Relaxed structures from a DFT study of the reaction O-H* + Fe(acac)3 → O-Fe(acac)2* + Hacac (first ligand exchange) on α-cristobalite SiO2(101) with 4.9 single silanols per nm²

They can include metastable forms and reference structures, such as a clean host or a free molecule. Learned potentials proposed many of the starting structures, and made any amorphous part.

A slab (C10FeH29O68Si32, net moment 5 μB), relaxed in r2SCAN+rVV10 with the first 40 atoms held:
140
Lattice="12.8567 0 0 -2.0524 12.6918 0 0 0 27.5" pbc="T T F"
H 7.08 2.814 6
H 3.353 5.987 6
H -0.375 9.16 6
H 8.755 12.333 6
H 1.73 0.184 6.474
H 10.859 3.357 6.474
H 7.132 6.53 6.474
H 3.405 9.703 6.474
O 5.86 1.102 7.332
O 2.133 4.275 7.332
O 11.262 7.448 7.332
O 7.535 10.621 7.332
Si 6.589 2.542 7.355
Si 2.862 5.715 7.355
Si -0.866 8.888 7.355
Si 8.264 12.061 7.355
Si 2.254 0.294 7.843
O 9.266 0.518 7.774
Si 11.383 3.467 7.843
O 5.539 3.691 7.774
Si 7.656 6.64 7.843
O 1.812 6.864 7.774
Si 3.929 9.813 7.843
O 10.942 10.037 7.774
O 0 2.816 7.898
O 9.129 5.989 7.898
O 5.402 9.162 7.898
O 1.675 12.335 7.898
Si 5.232 0.017 8.345
O 2.383 1.84 8.29
Si 1.505 3.19 8.345
O 11.512 5.013 8.29
Si 10.634 6.363 8.345
O 7.785 8.186 8.29
Si 6.907 9.536 8.345
O 4.058 11.358 8.29
O 7.806 2.577 8.414
O 4.078 5.75 8.414
O 0.351 8.923 8.414
O 9.48 12.096 8.414
Si 5.378 4.892 8.846
Si 1.652 8.066 8.847
Si 10.78 11.241 8.849
Si 9.104 1.716 8.86
O 10.406 2.674 8.863
O 6.68 5.847 8.864
O 2.951 9.023 8.865
O -0.773 12.193 8.865
O 5.251 0.691 9.806
O 1.54 3.825 9.829
O 10.633 6.984 9.839
O 6.925 10.174 9.82
O 5.172 4.302 10.332
O 1.461 7.482 10.342
O 8.922 1.141 10.36
O 10.598 10.674 10.353
O 0.046 2.185 11.23
O 1.803 11.719 11.239
Si 4.62 0.464 11.266
Si 0.86 3.585 11.267
O 9.192 5.375 11.34
Si 9.992 6.783 11.307
O 5.464 8.567 11.297
Si 6.267 9.976 11.278
O 3.581 1.649 11.612
O -0.134 4.813 11.6
O 9.008 8.013 11.65
O 5.266 11.203 11.57
Si 9.383 1.351 11.903
Si 5.662 4.537 11.854
Si 1.959 7.7 11.864
Si 11.082 10.9 11.879
O 10.864 0.747 12.149
O 7.112 3.874 12.098
O 3.423 7.081 12.119
O -0.293 10.291 12.117
O 5.816 6.105 12.192
O 2.08 9.274 12.22
O 9.503 2.923 12.258
Si 1.26 10.652 12.314
O -1.647 12.467 12.256
O 5.791 0.505 12.365
Si 12.405 1.141 12.371
O 1.992 3.566 12.423
Si 8.643 4.282 12.408
O 11.179 6.783 12.41
Si 4.976 7.469 12.386
O 7.456 10.001 12.37
Si 3.353 2.761 12.772
O 4.591 3.804 12.821
Si -0.351 5.927 12.757
O 0.908 6.946 12.838
Si 8.768 9.153 12.787
Si 5.015 12.267 12.778
O 8.35 0.576 12.873
O 10.06 10.131 12.858
O -0.218 1.826 13.837
O 1.558 11.336 13.789
O 8.723 4.861 13.921
O 5.283 7.99 13.887
O 4.668 11.495 14.128
H 0.694 1.814 14.158
O 3.075 2.077 14.214
H -0.442 4.254 14.233
O -0.595 5.205 14.193
H 9.553 5.248 14.217
O 8.557 8.51 14.256
H 4.639 8.577 14.333
H 6.323 2.814 14.445
H 7.656 8.214 14.435
H 0.858 11.34 14.453
H 3.773 1.539 14.641
H 2.709 6.682 14.742
O 3.268 9.282 15.279
Fe 3.287 11.3 15.358
O 5.12 0.629 15.536
C 6.112 2.777 15.517
H 5.127 3.223 15.658
C 2.886 6.999 15.773
C 6.105 1.345 15.94
C 2.532 8.446 15.915
H 6.87 3.361 16.034
H 3.95 6.858 15.97
H 2.293 6.372 16.434
O 1.533 11.153 16.377
C 7.16 0.862 16.725
C 1.437 8.81 16.702
C 0.986 10.12 16.888
H 7.928 1.568 17.006
O 4.38 11.318 16.971
H -0.999 10.848 17.096
H 0.883 8.015 17.179
C 5.21 12.255 17.224
H 6.983 11.165 17.592
C -0.234 10.378 17.719
C 6.347 11.879 18.123
H -0.64 9.469 18.157
H 8.996 0.046 18.42
H 0.016 11.091 18.507
H 5.959 11.368 19.005

A slab (C10FeH29O68Si32, net moment 5 μB), relaxed in r2SCAN+rVV10 with the first 40 atoms held:
140
Lattice="12.8567 0 0 -2.0524 12.6918 0 0 0 27.5" pbc="T T F"
H 7.08 2.814 6
H 3.353 5.987 6
H -0.375 9.16 6
H 8.755 12.333 6
H 1.73 0.184 6.474
H 10.859 3.357 6.474
H 7.132 6.53 6.474
H 3.405 9.703 6.474
O 5.86 1.102 7.332
O 2.133 4.275 7.332
O 11.262 7.448 7.332
O 7.535 10.621 7.332
Si 6.589 2.542 7.355
Si 2.862 5.715 7.355
Si -0.866 8.888 7.355
Si 8.264 12.061 7.355
Si 2.254 0.294 7.843
O 9.266 0.518 7.774
Si 11.383 3.467 7.843
O 5.539 3.691 7.774
Si 7.656 6.64 7.843
O 1.812 6.864 7.774
Si 3.929 9.813 7.843
O 10.942 10.037 7.774
O 0 2.816 7.898
O 9.129 5.989 7.898
O 5.402 9.162 7.898
O 1.675 12.335 7.898
Si 5.232 0.017 8.345
O 2.383 1.84 8.29
Si 1.505 3.19 8.345
O 11.512 5.013 8.29
Si 10.634 6.363 8.345
O 7.785 8.186 8.29
Si 6.907 9.536 8.345
O 4.058 11.358 8.29
O 7.806 2.577 8.414
O 4.078 5.75 8.414
O 0.351 8.923 8.414
O 9.48 12.096 8.414
Si 5.38 4.895 8.849
Si 10.774 11.237 8.844
Si 9.108 1.718 8.851
O 10.408 2.676 8.863
O 6.681 5.85 8.864
Si 1.648 8.065 8.853
O 2.954 9.017 8.865
O -0.774 12.187 8.867
O 5.247 0.637 9.835
O 1.562 3.817 9.832
O 10.66 7.005 9.825
O 6.921 10.17 9.829
O 8.939 1.135 10.348
O 1.441 7.49 10.349
O 10.511 10.652 10.322
O 5.208 4.327 10.352
O 0.155 2.088 11.209
O 9.263 5.308 11.241
Si 4.657 0.37 11.312
Si 0.916 3.516 11.274
Si 10.029 6.735 11.283
O 5.521 8.503 11.291
Si 6.319 9.915 11.301
O 1.883 11.617 11.338
O -0.123 4.695 11.636
O 3.61 1.547 11.679
O 9.008 7.918 11.671
O 5.303 11.105 11.697
O -0.272 10.14 11.834
Si -1.739 10.799 11.812
Si 9.459 1.332 11.869
Si 5.718 4.512 11.876
Si 1.965 7.644 11.873
O 3.444 7.016 12.02
O 10.932 0.708 12.09
O 7.187 3.884 12.1
O -1.589 12.357 12.224
Si 12.488 1.039 12.332
O 9.581 2.896 12.256
O 5.82 6.064 12.312
O 2.086 9.19 12.328
O 5.854 0.45 12.391
O 2.059 3.507 12.422
Si 8.731 4.266 12.366
O 11.215 6.72 12.384
Si 4.965 7.432 12.373
O 7.512 9.92 12.388
Si 1.202 10.549 12.356
O 8.434 0.566 12.849
Si 3.413 2.702 12.795
O 4.678 3.711 12.822
Si -0.336 5.847 12.755
O 0.951 6.821 12.832
Si 8.832 9.076 12.799
O 10.132 10.033 12.833
Si 5.102 12.261 12.817
O -0.152 1.711 13.81
O 8.897 4.923 13.843
O 1.022 11.147 13.834
O 5.168 8.021 13.879
H 9.784 5.213 14.09
H 4.905 8.933 14.051
H 0.745 1.646 14.161
O -0.672 5.147 14.19
O 3.161 2.092 14.279
H -0.381 4.234 14.291
O 8.665 8.459 14.286
O 4.827 11.621 14.264
H 1.728 11.452 14.431
H 7.826 8.024 14.464
H 3.935 1.803 14.792
H 10.393 1.999 14.965
H 4.876 4.169 15.084
O 5.67 1.642 15.772
Fe 4.445 12.532 15.823
O 2.519 11.934 15.928
O 8.24 0.712 16.021
C 8.555 1.943 16.006
C 10.015 2.251 15.96
C 6.241 2.791 15.952
C 7.612 2.981 16.036
C 5.32 3.962 16.059
H 7.976 3.996 16.084
H 10.222 3.302 16.153
H 0.062 10.906 16.181
H 0.026 12.646 16.288
H 5.842 4.853 16.4
H 10.551 1.615 16.666
H 4.501 3.723 16.741
C 0.34 11.746 16.821
C 1.824 11.772 16.989
O 4.664 11.685 17.563
H -0.179 11.674 17.773
C 2.401 11.589 18.251
C 3.778 11.493 18.463
H 1.743 11.427 19.092
H 4.892 10.201 19.721
C 4.312 11.122 19.812
H 5.002 11.897 20.15
H 3.523 10.984 20.548
